According to r2SCAN meta-GGA, rhombohedral Ti<sub>2</sub>Mg<sub>4</sub>SiGeO<sub>12</sub> [R3, rhombohedral] (remark: doubtful: it includes the strain energy of another functional's geometry) has an energy of mixing from Mg2TiGeO6 and Mg2TiSiO6 in the R3 structure of 3.283 meV/atom.